GGA-PBEsol gives tetragonal WIrNi2 intermetallic (#139) a wavenumber of the lowest-lying optical phonon at the Brillouin zone centre (negative if imaginary) of 129.7 cm⁻¹.
PET-MAD-S 1.6 (machine-learned potential) predicts that tetragonal Sc2PtCu2 intermetallic (#139) has a wavenumber of the lowest-lying optical phonon at the Brillouin zone centre (negative if imaginary) of 103.2 cm⁻¹.
GGA-PBEsol predicts that tetragonal ordered YGa0.5Al0.5 (#123) has a wavenumber of the lowest-lying optical phonon at the Brillouin zone centre (negative if imaginary) of 111.6 cm⁻¹.
PET-OMAD-S (machine-learned potential) predicts that In6GaP4As3 (R3m) has a wavenumber of the lowest-lying optical phonon at the Brillouin zone centre (negative if imaginary) of 27.50 cm⁻¹.
EAM (force field) gives orthorhombic Co6CuNi5 intermetallic (#71) a wavenumber of the lowest-lying optical phonon at the Brillouin zone centre (negative if imaginary) of 120.3 cm⁻¹.
MACE-MPA-0+D3(BJ) (machine-learned potential) predicts that monoclinic strontium bismuth tantalum oxide (Sr2BiTaO6) (#12) has a wavenumber of the lowest-lying optical phonon at the Brillouin zone centre (negative if imaginary) of 30.03 cm⁻¹.
r²SCAN gives cubic MoMnFeAl intermetallic (#216) a wavenumber of the lowest-lying optical phonon at the Brillouin zone centre (negative if imaginary) of 196.8 cm⁻¹.
EAM (force field) gives rhombohedral MgTi3Cu4 intermetallic (#166) a wavenumber of the lowest-lying optical phonon at the Brillouin zone centre (negative if imaginary) of 98.37 cm⁻¹.
PET-OMat-S (machine-learned potential) gives orthorhombic ordered In0.8Ga0.2As0.6Sb0.4 (#44) a wavenumber of the lowest-lying optical phonon at the Brillouin zone centre (negative if imaginary) of -96.87 cm⁻¹.
SevenNet-l3i5 (machine-learned potential) predicts that tetragonal potassium tungsten oxide (K4WO5) (#79) has a wavenumber of the lowest-lying optical phonon at the Brillouin zone centre (negative if imaginary) of 51.93 cm⁻¹.
GGA-PBEsol gives tetragonal TaMnCu6 intermetallic (#123) a wavenumber of the lowest-lying optical phonon at the Brillouin zone centre (negative if imaginary) of -68.15 cm⁻¹.
GGA-PBEsol gives rhombohedral titanium indium fluoride (TiInF6) (#166) a wavenumber of the lowest-lying optical phonon at the Brillouin zone centre (negative if imaginary) of -102.6 cm⁻¹.
GGA-PBEsol gives cubic Na3SbTe4 (#217) a wavenumber of the lowest-lying optical phonon at the Brillouin zone centre (negative if imaginary) of 23.31 cm⁻¹.
PET-MAD-S 1.6 (machine-learned potential) gives La4Zn3 (R-3) a wavenumber of the lowest-lying optical phonon at the Brillouin zone centre (negative if imaginary) of -59.62 cm⁻¹.
GGA-PBEsol predicts that orthorhombic SrPdIrAl5 intermetallic (#44) has a wavenumber of the lowest-lying optical phonon at the Brillouin zone centre (negative if imaginary) of 85.55 cm⁻¹.
GGA-PBEsol predicts that Nb2RuTi3 (P63/mmc) has a wavenumber of the lowest-lying optical phonon at the Brillouin zone centre (negative if imaginary) of 120.5 cm⁻¹.
PET-OMat-S (machine-learned potential) gives monoclinic copper hafnium silicide (Cu2Hf3Si4) (#12) a wavenumber of the lowest-lying optical phonon at the Brillouin zone centre (negative if imaginary) of 44.57 cm⁻¹.
GGA-PBEsol predicts that hexagonal zirconium chromium aluminum carbide (ZrCr2AlC2) (#194) has a wavenumber of the lowest-lying optical phonon at the Brillouin zone centre (negative if imaginary) of 61.49 cm⁻¹.
GGA-PBEsol gives LaAu2SbAs (P4/nmm) a wavenumber of the lowest-lying optical phonon at the Brillouin zone centre (negative if imaginary) of -55.03 cm⁻¹.
SevenNet-l3i5 (machine-learned potential) predicts that rhombohedral Ba2MgN6O6Si6 (#148) has a wavenumber of the lowest-lying optical phonon at the Brillouin zone centre (negative if imaginary) of 59.01 cm⁻¹.
PET-OMat-S (machine-learned potential) gives monoclinic manganese aluminum oxide (Mn7Al2O6) (#12) a wavenumber of the lowest-lying optical phonon at the Brillouin zone centre (negative if imaginary) of 18.32 cm⁻¹.
GGA-PBEsol gives rhombohedral cesium sodium antimonide (CsNa2Sb) (#166) a wavenumber of the lowest-lying optical phonon at the Brillouin zone centre (negative if imaginary) of 34.23 cm⁻¹.
MACE-MPA-0 (machine-learned potential) gives orthorhombic cobalt copper oxide (CoCu2O3) (#65) (remark: not the ground state) a wavenumber of the lowest-lying optical phonon at the Brillouin zone centre (negative if imaginary) of -263.9 cm⁻¹.
MACE-MPA-0 (machine-learned potential) predicts that BaSrAl4O4Se4 (C222) has a wavenumber of the lowest-lying optical phonon at the Brillouin zone centre (negative if imaginary) of -39.58 cm⁻¹.
MACE-MPA-0 (machine-learned potential) predicts that tetragonal CoPt intermetallic (#129) has a wavenumber of the lowest-lying optical phonon at the Brillouin zone centre (negative if imaginary) of 76.65 cm⁻¹.
GGA-PBEsol predicts that tetragonal iron indium silicide (Fe2InSi) (#123) has a wavenumber of the lowest-lying optical phonon at the Brillouin zone centre (negative if imaginary) of 127.5 cm⁻¹.
EAM (force field) predicts that tetragonal TaNiCo2 intermetallic (#123) has a wavenumber of the lowest-lying optical phonon at the Brillouin zone centre (negative if imaginary) of 153.6 cm⁻¹.
rVV10 gives monoclinic As2C2F12N2Te4 (#14) (under 8 GPa) a wavenumber of the lowest-lying optical phonon at the Brillouin zone centre (negative if imaginary) of 22.37 cm⁻¹.
SevenNet-l3i5 (machine-learned potential) predicts that NaAg3HfTe4 (P-43m) has a wavenumber of the lowest-lying optical phonon at the Brillouin zone centre (negative if imaginary) of 30.00 cm⁻¹.
SevenNet-l3i5 (machine-learned potential) gives cubic magnesium gold aluminum silicide (Mg4Au8Al3Si) (#221) a wavenumber of the lowest-lying optical phonon at the Brillouin zone centre (negative if imaginary) of -29.80 cm⁻¹.
MACE-MPA-0 (machine-learned potential) gives rhombohedral calcium niobium bismuth oxide (Ca2NbBiO6) (#146) a wavenumber of the lowest-lying optical phonon at the Brillouin zone centre (negative if imaginary) of 115.5 cm⁻¹.
PET-OMat-S (machine-learned potential) gives orthorhombic calcium iron oxide (Ca2FeO3) (#71) a wavenumber of the lowest-lying optical phonon at the Brillouin zone centre (negative if imaginary) of 97.38 cm⁻¹.